{"formula": "AlTaO4", "sg": "F-43m", "case": "on the lattice of AlVO4", "xc": "hybrid DFT (HSE06)", "remark": "without LO-TO splitting", "maximum zone-center phonon frequency (no LO-TO splitting) [cm⁻¹]": 1271}
{"formula": "TiNiP", "sg": "#187", "xc": "PET-OMat-S (machine-learned potential)", "remark": "without LO-TO splitting", "maximum zone-center phonon frequency (no LO-TO splitting) [cm⁻¹]": 460}
{"formula": "Cu3AsSe4", "sg": "#215", "case": "at a pressure of 1.5 GPa", "xc": "hybrid DFT (HSE06)", "remark": "without LO-TO splitting", "maximum zone-center phonon frequency (no LO-TO splitting) [cm⁻¹]": 255}
{"formula": "Mg3Pd6Ag2Au", "sg": "#12", "case": "under biaxial strain of +1.6% in the (001) plane, other dimensions fixed", "xc": "DFT (PBEsol)", "remark": "without LO-TO splitting", "maximum zone-center phonon frequency (no LO-TO splitting) [cm⁻¹]": 245}
{"formula": "RuPt", "sg": "P4/mmm", "xc": "HSEsol", "remark": "without LO-TO splitting", "maximum zone-center phonon frequency (no LO-TO splitting) [cm⁻¹]": 217}
{"formula": "CGe12Si3", "sg": "#156", "xc": "DFT (PBEsol)", "remark": "without LO-TO splitting", "maximum zone-center phonon frequency (no LO-TO splitting) [cm⁻¹]": 628}
{"formula": "Na2MgSnSe4", "sg": "#82", "xc": "r²SCAN+D3(BJ)-ATM", "remark": "without LO-TO splitting", "maximum zone-center phonon frequency (no LO-TO splitting) [cm⁻¹]": 306}
{"formula": "MgAl2Se4", "sg": "#121", "xc": "hybrid DFT (HSE06)", "remark": "without LO-TO splitting", "maximum zone-center phonon frequency (no LO-TO splitting) [cm⁻¹]": 422}